Simulation summary

formula; symmetry; system; theory; result
Rb2Ge2O5; R32, no. 155; gap: HSE06, wavelength: 589, thickness: 500; r²SCAN+rVV10 with independent particles and HSE06's gap; "spread of the absorption onset energy E_onset between polarisations 0.57 eV; α(589 nm) 0.00 per μm; photovoltaic efficiency limit for an absorber thickness of 500 nm 0.0 %; independent-particle electronic dielectric constant 2.54; ν_d 48.7"
WB2O6; Cm, no. 8; gap: HSE06, wavelength: 589, thickness: 500; r²SCAN with independent particles and HSE06's gap; "spread of the absorption onset energy E_onset between polarisations 0.31 eV; α(589 nm) 0.00 per μm; independent-particle electronic dielectric constant 3.09; ν_d 25.1"
ilmenite-type CuVO3; R-3, no. 148; gap: HSE06, wavelength: 589, thickness: 500; r²SCAN with independent particles and HSE06's gap; "spread of the absorption onset energy E_onset between polarisations 0.06 eV; α(589 nm) 72.29 per μm; photovoltaic efficiency limit for an absorber thickness of 500 nm 31.1 %; independent-particle electronic dielectric constant 14.00"
ReTc5Sn2As12; Cmc2_1, no. 36; gap: HSE06, wavelength: 2000, thickness: 500; r²SCAN+rVV10 with independent particles and HSE06's gap; "spread of the absorption onset energy E_onset between polarisations 0.15 eV; α(2000 nm) 0.00 per μm; photovoltaic efficiency limit for an absorber thickness of 500 nm 25.5 %; independent-particle electronic dielectric constant 22.45"
HfGeAs2Te6; Cm, no. 8; gap: G0W0, wavelength: 1064, thickness: 500; r²SCAN+rVV10 with independent particles and G0W0's gap; "spread of the absorption onset energy E_onset between polarisations 0.40 eV; photovoltaic efficiency limit for an absorber thickness of 500 nm 16.3 %; independent-particle electronic dielectric constant 18.12"
GeS2; P4_2/nmc, no. 137; gap: HSE06, wavelength: 589, thickness: 500; r²SCAN with independent particles and HSE06's gap; "spread of the absorption onset energy E_onset between polarisations 0.54 eV; α(589 nm) 0.00 per μm; photovoltaic efficiency limit for an absorber thickness of 500 nm 8.8 %; independent-particle electronic dielectric constant 5.46"
Na14F13; Fm-3m, no. 225; -; r²SCAN with independent particles and HSE06's gap; "spread of the absorption onset energy E_onset between polarisations 0.00 eV; α(589 nm) 0.00 per μm"
Hg2Nb2O6Se; C2, no. 5; gap: HSE06, wavelength: 589, thickness: 500; r²SCAN with independent particles and HSE06's gap; "spread of the absorption onset energy E_onset between polarisations 0.24 eV; α(589 nm) 0.00 per μm; photovoltaic efficiency limit for an absorber thickness of 500 nm 2.3 %; independent-particle electronic dielectric constant 5.93; ν_d 15.6"
ThTe2BrCl; P-1, no. 2; -; r²SCAN+D4 with independent particles and HSE06's gap; spread of the absorption onset energy E_onset between polarisations 0.99 eV
Li2TiS3; C2/m, no. 12; -; r²SCAN+D4 with independent particles and HSE06's gap; spread of the absorption onset energy E_onset between polarisations 0.11 eV
Na2Ni3S4; Fmmm, no. 69; gap: HSE06, wavelength: 589, thickness: 500; r²SCAN with independent particles and HSE06's gap; "spread of the absorption onset energy E_onset between polarisations 0.19 eV; α(589 nm) 0.08 per μm; photovoltaic efficiency limit for an absorber thickness of 500 nm 14.0 %; independent-particle electronic dielectric constant 7.12"
Na5As2H; P4mm; gap: own, wavelength: 589, thickness: 500; PBEsol with independent particles and PBEsol's gap; "spread of the absorption onset energy E_onset between polarisations 0.82 eV; α(589 nm) 16.62 per μm; photovoltaic efficiency limit for an absorber thickness of 500 nm 4.8 %; independent-particle electronic dielectric constant 9.31"
Sr3Ca2SnS6; P1; gap: HSE06, wavelength: 589, thickness: 500; r²SCAN with independent particles and HSE06's gap; "spread of the absorption onset energy E_onset between polarisations 0.49 eV; α(589 nm) 0.00 per μm; photovoltaic efficiency limit for an absorber thickness of 500 nm 7.0 %; independent-particle electronic dielectric constant 5.46"
CaSbI2; P-3m1; -; r²SCAN with independent particles and HSE06's gap; spread of the absorption onset energy E_onset between polarisations 0.03 eV
Na2GeS3; Pnma; gap: HSE06, wavelength: 589, thickness: 500; r²SCAN with independent particles and HSE06's gap; "spread of the absorption onset energy E_onset between polarisations 0.94 eV; α(589 nm) 0.06 per μm; photovoltaic efficiency limit for an absorber thickness of 500 nm 13.3 %; independent-particle electronic dielectric constant 4.24"
Tc5ZnGa3Si6; C2; gap: G0W0, wavelength: 589, thickness: 500; r²SCAN with independent particles and G0W0's gap; "spread of the absorption onset energy E_onset between polarisations 0.20 eV; α(589 nm) 25.57 per μm; photovoltaic efficiency limit for an absorber thickness of 500 nm 21.6 %; independent-particle electronic dielectric constant 21.22"